Simulation summary

a 2% biaxially stretched free-standing 2H-WS2 monolayer containing one sulfur monovacancy was studied in r2SCAN+rVV10, where its preferred charge state when the Fermi level lies at the middle of the band gap equals 0.00 e.
N_S in freestanding 1L MoS2 (2H phase, biaxial strain ε = +4%) was studied in HSE06, where its preferred charge state when the Fermi level lies at the middle of the band gap equals 0.00 e, its most positive thermodynamically stable charge equals 0.00 e and its lowest thermodynamically stable charge state equals -1 e.
Within r2SCAN+rVV10, a vacancy of N in free-standing monolayer h-BN is found to have a preferred charge state when the Fermi level lies at the middle of the band gap of 0.00 e.
Cl_Se in freestanding 1L WSe2 (2H phase, biaxial strain ε = +4%) was studied in HSE06, where its preferred charge state when the Fermi level lies at the middle of the band gap equals 1 e, its most positive thermodynamically stable charge equals 1 e and its lowest thermodynamically stable charge state equals 0.00 e.
Within HSE06, O replacing one Se atom in an isolated Janus MoSSe monolayer of 2H type is found to have a preferred charge state when the Fermi level lies at the middle of the band gap of 0.00 e and an only thermodynamically stable charge state of 0.00 e.
Within HSE06, P_Se defect in a free-standing 2H-MoSe2 monolayer is found to have a preferred charge state when the Fermi level lies at the middle of the band gap of -1 e, a most positive thermodynamically stable charge of 0.00 e and a lowest thermodynamically stable charge state of -1 e.
Mo on Te's site beside a vacancy of Te across the layer in free-standing monolayer 2H-MoTe2 was studied in HSE06, where its preferred charge state when the Fermi level lies at the middle of the band gap equals 0.00 e, its most positive thermodynamically stable charge equals 1 e and its lowest thermodynamically stable charge state equals -2 e.